Simulation summary

Within HSE06 hybrid DFT, AlCr₄CuSe₈ in F4̄3m, No. 216 (under uniaxial strain of -2% in the [110] direction) is found to have a total magnetic moment per atom of 0.86 μ_B/atom.